SiO2 layer on the 4H-SiC(1-100) surface, Si atom (bonded to 3 C at 1.99 to 2.00 Å; 0.0 Å from the defect's centre; at the interface) at a Si dangling bond (backed by three C) (charge -1; at the interface) in a stack by PBEsol ΔSCF on HSE06 geometries (remark: atoms' shifts narrowly missed their lab check; one small model of the interface; the frozen core made Si's shifts 12% too large in test molecules) => Si 2p core-level shift relative to the mean binding energy inside defect-free 4H-SiC -1.94 eV, initial-state Si 2p CLS vs. the mean line of the defect-free 4H-SiC interior -1.84 eV, screening term in ΔE_B(Si 2p), with the mean line inside the defect-free 4H-SiC taken as zero -0.10 eV